Simulation summary

Cr₃Nb₂Si (space group R3̄m, No. 166), neutral antisite Cr on the Nb sublattice (Cr_Nb), 24-atom supercell
functional: r2SCAN
DOS near EF (about ±0.4 eV): 0.644 states/eV per atom
DOS spin polarization near EF: 9.60 %
net spin magnetic moment per cell: 1.282 μB
maximum spin magnetic moment on a single atom: 2.628 μB

HfTi4N5 (space group I4/mmm), Bi substituting for Hf, 1 in 5
functional: r2SCAN
DOS near EF (about ±0.4 eV): 0.419 states/eV per atom

Ru₂LaSb₂ (space group P4/nmm, No. 129), neutral La-site vacancy (V_La), 30-atom supercell
functional: HSE12s
DOS near EF (about ±0.4 eV): 0.483 states/eV per atom

Mo₁₅Sr (space group R3̄m, No. 166), near configuration
functional: r2SCAN+D3(BJ)-ATM
DOS near EF (about ±0.4 eV): 0.594 states/eV per atom